DFT results

formula & symmetry & case & method & remark & result \\
\hline
BaSbAs & P2₁/m & - & GGA-PBEsol & doubtful & electronic DOS in a window of about ±0.2 eV centered on the Fermi energy 0.320 states/eV per atom \\
V₂MoAl & P4₂/mmc & -1.5% [110] uniaxial strain, lateral dimensions fixed & r²SCAN & - & electronic DOS in a window of about ±0.2 eV centered on the Fermi energy 1.304 states/eV per atom \\
PdNiPtSi₂ & Pmc2₁ & ε_biax = +2.4% in the (100) plane & HSE12s+SOC & - & electronic DOS in a window of about ±0.2 eV centered on the Fermi energy 0.150 states/eV per atom \\
MoRu₄Co₃ & Cmm2 & pressure: 1.5 GPa & GGA-PBEsol & - & electronic DOS in a window of about ±0.2 eV centered on the Fermi energy 1.142 states/eV per atom; degree of spin polarisation around E_F 4.15 %; maximum site-projected spin moment 0.557 μB \\
NiPd₅In₄ & C2/m & - & HSE & doubtful & electronic DOS in a window of about ±0.2 eV centered on the Fermi energy 0.302 states/eV per atom \\
VCu & Pm3̄m & lattice parameters set to VRu values & LDA & - & electronic DOS in a window of about ±0.2 eV centered on the Fermi energy 1.185 states/eV per atom; mean Fermi speed 2.065 10⁵ m/s; C11 111.5 GPa; C12 165.5 GPa; C44 78.28 GPa \\
Pd₂FeCo & Imm2 & lattice parameters set to Mn₂FeCo values & HSE & - & electronic DOS in a window of about ±0.2 eV centered on the Fermi energy 0.326 states/eV per atom; degree of spin polarisation around E_F -48.48 %; maximum site-projected spin moment 3.264 μB \\
Mo₃RuCN & Imm2 & - & r²SCAN & doubtful: the average over energy may be far from the value at the Fermi level itself, and can even change the other way & electronic DOS in a window of about ±0.2 eV centered on the Fermi energy 0.641 states/eV per atom \\
WTlF6 & R-3 & - & LDA & - & electronic DOS in a window of about ±0.2 eV centered on the Fermi energy 1.969 states/eV per atom \\
RhSn & P2₁3 & pressure: 1.5 GPa & GGA-PBEsol & - & electronic DOS in a window of about ±0.2 eV centered on the Fermi energy 0.281 states/eV per atom \\
HfV₂C₂ & R3̄m & +3% [112̄0] uniaxial strain, lateral dimensions fixed & MVS & - & electronic DOS in a window of about ±0.2 eV centered on the Fermi energy 0.412 states/eV per atom \\
Al₅NAs₂Sb₂ & Cm & - & PBEsol+SOC & - & electronic DOS in a window of about ±0.2 eV centered on the Fermi energy 0.075 states/eV per atom \\
wolfram & Fd3̄m & ε_biax = +2.25% in the (001) plane & MN12-SX & - & electronic DOS in a window of about ±0.2 eV centered on the Fermi energy 0.758 states/eV per atom \\
α-Sr₂VO₄ & I4/mmm & ε_biax = -1.5% in the (100) plane & OFR2 & - & electronic DOS in a window of about ±0.2 eV centered on the Fermi energy 0.328 states/eV per atom; degree of spin polarisation around E_F 85.35 %; maximum site-projected spin moment 0.836 μB \\
Fe₂MnPd & Fm3̄m & pressure: 10 GPa & PBEsol+SOC & - & electronic DOS in a window of about ±0.2 eV centered on the Fermi energy 1.611 states/eV per atom; maximum site-projected spin moment 2.488 μB; maximum on-site orbital magnetic moment (absolute value) 0.051 μB \\
TaNb₂P₃ & Immm & pressure: 3 GPa & GGA-PBEsol & - & electronic DOS in a window of about ±0.2 eV centered on the Fermi energy 0.630 states/eV per atom \\